Tm$_{2}$Mn$_{2}$Co$_{15}$ (10$\bar{1}$1) in R$\bar{3}$m, No. 166 by RPBE -> adsorption energy of NH$_{2}$ calculated with the RPBE functional -0.83 eV